Computed values

Q: What does a collision-limit estimate on ωB97M-V//PBE0-D3(BJ) with Lindemann falloff give for the gas-phase reaction CH3CH2NHCH3 → CH3NHCH2 + CH3 (remark: not checked against measurements)?
A: The log10 of an upper bound on the rate constant in s⁻¹ (300 °C, in 100 Pa of N2) is -12.0.

Task: estimate the r2SCAN+rVV10 result for free-standing SnO2 in the rutile structure (P42/mnm, (100) slab, thickness = 6 cation layers) (2×1 cell, with 1 × (O replaced by 2 Cl) on each face per 30 Å² cell) (remark: not checked against measurements).
Answer: mean bond length in cation layer 1 (counted from the surface, mean of both faces) 2.152 Å, mean bond length in cation layer 2 (counted from the surface, mean of both faces) 2.063 Å and mean bond length in cation layer 3 (counted from the surface, mean of both faces) 2.062 Å

Q: What does r2SCAN+rVV10 give for Zn/Si co-substituted wurtzite AlN with cation-site fractions of 8.33% Zn and 8.33% Si ((0001) film at +1% biaxial strain, one quasi-random Al40Zn4Si4N48 cell)?
A: The effective coordination number of Al is 3.9, the mean bond length of Al is 1.893 Å, the effective coordination number of Zn is 4.0, the mean bond length of Zn is 2.023 Å, the effective coordination number of Si is 3.9 and the mean bond length of Si is 1.786 Å.

Task: estimate the RPBE ΔSCF on r2SCAN+rVV10 geometries result for a Cl atom (in AlCl2; bonded to Al, and to Ru of the surface) of reacted AlCl3 (split into AlCl2 (on Ru) and Cl (on Ru)) on bare Ru(0001) (coverage 0.99 per nm²) (remark: its lab check passed, but had no case like this; other products may be lower).
Answer: core-level Cl 2p3/2 binding energy (from the Fermi level, calibrated to one measured line) 198.57 eV

Task: estimate the r2SCAN+rVV10+SOC result for a vacancy of Sb beside a vacancy of Sb in free-standing monolayer antimonene (buckled honeycomb) (remark: such values missed their lab check).
Answer: transition level above valence band (0/-1) 1.15 eV, transition level below conduction band (0/-1) 0.09 eV and transition level relative to the vacuum level (0/-1) -3.66 eV

Task: estimate the rev-vdW-DF2//r2SCAN+rVV10 result for the reaction PH3(g) + H* → PH2* + H2(g) (exchange with a surface group; the two bonds swap partners) at a surface Si atom on H-passivated Si(110) (1.25 nm² cell) (remark: not checked against measurements).
Answer: adsorption energy before reaction (negative if bound) -0.15 eV, reaction energy (from the separated reactants to the separated products) -0.19 eV, reaction energy (from the separated reactants to the adsorbed products, before desorption) -0.23 eV and desorption energy of the gaseous product 0.04 eV

Task: estimate the HSE result for a Si atom (bonded to 1 O at 1.60 Å and 2 Si at 2.27 to 2.28 Å; 0.0 Å from the defect's centre; 1.0 Å into the Si from the Si/SiO2 interface at the channel's upper face) at a Si dangling bond (backed by two Si and one O) (charge +1; 1.0 Å into the Si from the Si/SiO2 interface at the channel's upper face) in a stack of HfO2/SiO2 on Si(001) (model 2) (remark: one small model of the interface).
Answer: intrinsic-atomic-orbital (IAO) charge of Si (ground state) 0.85 e

Q: What does PBE0-D3(BJ)/SMD//B3LYP-D4 with no outer waters and a literature proton hydration energy give for the aqueous equilibrium [TiO(H2O)5]²⁺ + HSO4⁻ + H⁺ ⇌ [Ti(SO4)(H2O)5]²⁺ + H2O (ligand, in any protonation state: sulfate) (remark: not checked against measurements, and ωB97M-V/SMD's mean absolute error on binding constants is 8.1 log units)?
A: The log10 of the equilibrium constant at 25 °C is -11.4.